DFT results

Eu₂LuS₃ [#164] | DFT (r2SCAN) | mean Bader charge (Eu): 1.40 e | mean Bader charge (Lu): 1.83 e | mean Bader charge (S): -1.54 e
La₂CrGa₆ [#225] | DFT (r2SCAN) | mean Bader charge (La): 1.42 e | mean Bader charge (Cr): 0.55 e | mean Bader charge (Ga): -0.57 e
layered perovskite Na₂Eu₂Ti₃O₁₀ | DFT (r2SCAN) | mean Bader charge (Na): 0.89 e | mean Bader charge (Eu): 2.06 e | mean Bader charge (Ti): 2.31 e | mean Bader charge (O): -1.28 e
rock-salt GeS [Fm-3m] | DFT (r2SCAN) | mean Bader charge (Ge): 0.89 e | mean Bader charge (S): -0.89 e